First-principles data

crystal  system  method  remark  result
clean W(110) surface  surface W atom (bonded to 10 W, and to Si of the adsorbate; level with the adsorbate-free surface's top heavy atom; W-W 2.65 to 3.28 Å, W-adsorbate Si 2.42 Å) beside reacted SiI4 (split into Si (on W) and 4 × I (on W)), 0.88 nm⁻² coverage  r2SCAN ΔSCF on r2SCAN+rVV10 geometries  its lab check passed, but had no case like this; other products may be lower  core-level W 4f7/2 binding energy (from the Fermi level, calibrated to one measured line) 31.00 eV; core-level W 4f7/2 binding-energy shift (relative to the substrate's own line) -0.39 eV; initial-state part of the W 4f7/2 shift (relative to the substrate's own line) -0.32 eV; final-state (screening) part of the W 4f7/2 shift (relative to the substrate's own line) -0.07 eV
hydroxylated alpha-phase Al$_{2}$O$_{3}$ (0001) with 15.3 × 10¹⁴ bridging OH groups per cm²  W atom (in a molecule with no bond to the surface; bonded to 4 N) of intact adsorbed W(NtBu)2(NMe2)2, 0.73 nm⁻² coverage  r2SCAN ΔSCF on r2SCAN+rVV10 geometries  its lab check passed, but had no case like this; its calibration, in a metal, may not carry over; less sure for a transition metal in a compound  core-level W 4f7/2 binding energy (from the vacuum level of the adsorbate-free surface, calibrated to one measured line) 37.55 eV
monoclinic HfO2(010) between W(110) electrodes with 5.6 more O per nm²  W atom (bonded to 1 O at 2.04 Å and 10 W at 2.71 to 3.18 Å; bonded to the added O; 4.4 Å into the electrode from the electrode's other outer plane) at interstitial O (3.5 Å into the electrode from the electrode's outer plane) in a stack  LAK ΔSCF on r2SCAN geometries  atoms' shifts narrowly missed their lab check; one small model of the interface  core-level W 4f7/2 binding energy (from the Fermi level, calibrated to one measured line) 31.40 eV; core-level W 4f binding-energy shift (relative to the mean line inside the electrode without the defect) 0.24 eV
bare Mo(110)  W atom (bonded to O and 4 Cl, and to 4 Mo of the surface) of intact adsorbed WOCl4, coverage 0.89 per nm²  r2SCAN ΔSCF on r2SCAN+rVV10 geometries  its lab check passed, but had no case like this; partly dissociated, with a bond stretched by over 18%; its calibration, in a metal, may not carry over; at best metastable, as a reacted form is lower; less sure for a transition metal in a compound  core-level W 4f7/2 binding energy (from the Fermi level, calibrated to one measured line) 31.77 eV